DFT results

| crystal | space group | system | functional | result | measured |
|---|---|---|---|---|---|
| C$_{8}$H$_{10}$N$_{2}$ | P2$_{1}$/c | at p = 8 GPa | non-SCC DFTB+LJ (tight binding) | theoretical smallest direct gap 7.689 eV | - |
| Ba$_{6}$SiGeO$_{2}$ | I$\bar{4}$2m | +3% [110] uniaxial strain | HSE12s | theoretical smallest direct gap 0.199 eV | - |
| β-quartz GeO2 | P6222 | - | evGW0@r2SCAN | theoretical smallest direct gap 7.088 eV | GeO2 (rutile, P42/mnm): band gap = 4.68 eV |
| CO$_{2}$ | P4$_{2}$/mnm | - | PBEsol0 | theoretical smallest direct gap 9.458 eV | - |
| Pb$_{2}$ZnO$_{2}$Cl$_{2}$ | C2/m | - | HSE06 hybrid DFT | theoretical smallest direct gap 3.651 eV | - |
| InGa$_{3}$AsPSb$_{2}$ | I2$_{1}$2$_{1}$2$_{1}$ | - | HSE12s | theoretical smallest direct gap 0.710 eV | - |
| LuOF | R-3m | - | HSE06 hybrid DFT | theoretical smallest direct gap 7.059 eV | - |
| Pb$_{3}$HgSSe$_{3}$ | Pm | fixed Cd$_{3}$HgSSe$_{3}$ cell | M06-HF | theoretical smallest direct gap 5.783 eV; median energy of the optical transitions 9.104 eV | - |
| orthorhombic Bi$_{2}$Se$_{3}$ | - | +1.5% [010] uniaxial strain | WC | theoretical smallest direct gap 0.924 eV | unstrained Bi2Se3 (tetradymite, R-3m): band gap = 0.27 eV (298 K) |
| AlGaNb$_{2}$O$_{8}$ | Cm | +0.5% [001] uniaxial strain | GW (G0W0@r2SCAN) | theoretical smallest direct gap 5.830 eV | - |
| Pb2SnTi3O9 | Cmmm | - | GW (G0W0@r2SCAN) | theoretical smallest direct gap 2.732 eV; median energy of the optical transitions 6.742 eV | - |
| LiYBr$_{4}$ | P2/m | +2% [010] uniaxial strain | r2SCAN meta-GGA | theoretical smallest direct gap 3.614 eV | - |
| GeSnO3 | R3m | - | QSGW | theoretical smallest direct gap 5.199 eV | - |
| LiCoC$_{4}$O$_{4}$ | P$\bar{4}$3m | - | DD-RSH-CAM | theoretical smallest direct gap 7.521 eV | - |
| C$_{34}$H$_{44}$ | P$\bar{1}$ | at p = 0.5 GPa | HSE06+D3 | theoretical smallest direct gap 2.151 eV; hole mass (harmonic mean over directions) 6.168 m_e | - |
| Mg$_{4}$CdHgS$_{6}$ | P2/m | - | DFT (PBEsol) | theoretical smallest direct gap 1.079 eV | - |
| CaLaAgS$_{2}$Se | Cmcm | - | GW (G0W0@r2SCAN) | theoretical smallest direct gap 2.860 eV | - |
| Ca3Ga2O6 | I4/mmm | +2% uniaxial strain along [100] | r2SCAN meta-GGA | theoretical smallest direct gap 2.993 eV | - |
| K4OBr2 | I4/mmm | +1% uniaxial strain along [110] | vdW-DF-cx | theoretical smallest direct gap 1.134 eV | - |
| YOCl | R$\bar{3}$m | - | DD-r2SCANH | theoretical smallest direct gap 7.647 eV | - |
| wolframite-type InTaO$_{4}$ | - | +1% (001) biaxial strain | GLLB-SC | theoretical smallest direct gap 6.341 eV | - |
| BaSrAl2F10 | C2 | on the lattice of BaSrGa2F10 | sX-LDA | theoretical smallest direct gap 8.776 eV | - |
| Nb$_{2}$Ru$_{3}$Sn$_{2}$ | R3m | under +2.25% shear between [1$\bar{1}$00] and [11$\bar{2}$0] | LAK | theoretical smallest direct gap 1.032 eV | - |
| Co$_{4}$Sb$_{4}$SeS$_{3}$ | R3 | fixed Ir$_{4}$Sb$_{4}$SeS$_{3}$ cell | HSE06 hybrid DFT | theoretical smallest direct gap 1.558 eV; hole mass (harmonic mean over directions) 0.376 m_e | - |
| C$_{4}$H$_{8}$N$_{10}$S$_{8}$ | P$\bar{1}$ | - | DD-PBE0 | theoretical smallest direct gap 2.379 eV | - |
| C$_{2}$H$_{6}$Zn | P2$_{1}$/c | at p = 0.5 GPa | DD-RSH-CAM | theoretical smallest direct gap 7.277 eV | - |
| YI$_{3}$ | P6$_{3}$/m | fixed NpI$_{3}$ cell | PBEsol+U | theoretical smallest direct gap 2.272 eV | - |
| HfTiS$_{3}$Se | Cm | fixed HfZrS$_{3}$Se cell | HSE06+D3(BJ) | theoretical smallest direct gap 1.204 eV | - |
| C$_{22}$H$_{10}$Cl$_{4}$N$_{2}$ | P$\bar{1}$ | - | HSE06+D3 | theoretical smallest direct gap 2.107 eV | - |
| HfSn2S5Se | Cm | - | HSE06 hybrid DFT | theoretical smallest direct gap 1.850 eV | - |
| C$_{16}$H$_{11}$ClO | P1 | - | HSE06+D3(BJ) | theoretical smallest direct gap 3.047 eV; hole mass (harmonic mean over directions) 2.583 m_e | - |
| In$_{2}$GaAlAs$_{4}$ | I$\bar{4}$2m | - | HSE06 hybrid DFT | theoretical smallest direct gap 1.062 eV | - |